Computed values

According to HISS, Rb2PdF3Cl (Amm2) has a calculated min. direct gap of 4.801 eV.
At the GGA-PBEsol level, PdAl2 (Fm-3m) shows a D(E) averaged from about 0.2 eV below to about 0.2 eV above E_F of 0.384 states/eV per atom, a Fermi-surface average of v_F of 10.60 10⁵ m/s, a shear modulus (VRH average) of 36.70 GPa, a polycrystalline Young's modulus (Hill) of 99.89 GPa, a C11 of 161.9 GPa and a C12 of 98.62 GPa.
At the HSE level, GaAlNAs (P-4m2) shows a lowest Γ-point phonon frequency excluding acoustic modes (imaginary reported as negative) of 79.24 cm^-1.
At the HSE06+BSE level, wurtzite BN (under uniaxial strain of +1.2% in the [112̄0] direction) shows an exciton binding energy (lowest direct state) of 0.561 eV and a BSE refractive index at 589 nm of 2.204. Experiment gives unstrained BN (cubic (zincblende), F-43m) a refractive index of 2.117 (at 589 nm, 300 K). Experiment gives unstrained BN (hexagonal, P63/mmc) an exciton binding energy of 130 meV, or 0.13 eV.
At the r²SCAN level, LaVO4 (I41/a) (started as I41/a) shows a polycrystalline shear wave velocity of 3.036 km/s and a Debye temperature from elastic constants of 426.8 K.
At the r2SCAN-L level, W₂SiGe₃ (No. 38) shows a mean atomic volume of 14.9 Å^3/atom.
At the r²SCAN level, Pt2CuGa (P4/mmm) shows a D(E) averaged from about 0.2 eV below to about 0.2 eV above E_F of 0.196 states/eV per atom and a Fermi-surface average of v_F of 5.467 10⁵ m/s.
According to GGA-PBEsol, FeCo₄Mn (No. 191) (under uniaxial strain of +2.4% in the [0001] direction) (remark: doubtful) has a mean ε_trans of -0.261 %.
According to PET-MAD-S 1.6 (machine-learned potential), NaCdBi (No. 216) has a shear modulus (VRH average) of 16.97 GPa, a polycrystalline Young's modulus (Hill) of 43.45 GPa, a C11 of 52.11 GPa, a C12 of 23.40 GPa, a C44 of 18.98 GPa and a Hill-averaged Poisson ratio of 0.280.
According to vdW-DF2, BaCaCdAg (No. 38) (remark: doubtful: it includes the strain energy of another functional's geometry) has an E_f of -0.38 eV/atom.
According to r²SCAN, SnPb₃SSe₃ (No. 25) has a mean atomic volume of 28.6 Å^3/atom.
At the r2SCAN+rVV10 level, In₅GaSe₃S₃ (No. 156) shows a directional harmonic mean hole mass ⟨1/m_h*⟩⁻¹ of 0.296 m_e.